tetragonal CaRaSn (space group P4/nmm, no. 129) by r²SCAN => volume 41 Å³ per atom
rhombohedral As<sub>2</sub>K<sub>5</sub> (space group R-3m, no. 166) by r²SCAN+rVV10 => density 2.35 g/cm³, energy above competing phases 10 meV/atom, cohesive energy 2.01 eV/atom
BaMg(CO3)2 (space group R-3c) by r²SCAN+rVV10 => magnetic moment 0.0 μB per atom
Ba3Y2O6 (space group I4/mmm) by r²SCAN => formation energy -3.2 eV per atom